| formula | system | method | result |
|---|---|---|---|
| gaseous TaCl2(OH)⁺ | doublet, cation of: dichloro(hydroxo)tantalum | ωB97X-D3(BJ) | zero-point vibrational energy (ZPVE) 0.422 eV; minimum harmonic frequency ω_min 42 cm⁻¹; largest harmonic wavenumber 3855 cm⁻¹ |
| homogeneous gas reaction MoO2Br2 + SiF2 → MoO2(SiBrF2)Br (bond insertion) | - | ωB97X-D3(BJ) | distance between the Mo and Br atoms of the reacting bond in the first reactant 2.38 Å; Mayer bond order of the reacting Mo-Br bond in the first reactant 1.03; q_Hirshfeld(Mo) in the first reactant 0.83 e |